DFT results

Formula & Space group & Method & Remark & Mixing enthalpy with respect to I4/mmm Cs₂SCl₄Br₂ and I4/mmm Cs₂SI₄Br₂ [meV per atom] \\
\hline
Cs₂SICl₃Br₂ & Fmm2, No. 42 & HISS+SOC & doubtful: it includes the strain energy of another functional's geometry & 13.61 \\
Cs₂SI₂Cl₂Br₂ & Fmmm, No. 69 & r2SCAN & doubtful: the cell and its end members may not have kept one structure & -27.59 \\